1. GaSbS3 (Pnma): r2SCAN+rVV10 size of the Sb NMR quadrupolar coupling C_Q 327 MHz, highest-frequency Sb NQR line 97.9 MHz
2. Ca2Ir3AlSi4 (P-4m2): r²SCAN size of the Al NMR quadrupolar coupling C_Q 1.47 MHz, highest-frequency Al NQR line 0.442 MHz